compound; space group; method; remark; energy of mixing from Li2TaNbO6 and Na2TaNbO6 in the R3 structure [meV/atom]
NbTaLiNaO6; R3, #146; PW91; doubtful: it includes the strain energy of another functional's geometry; 14.89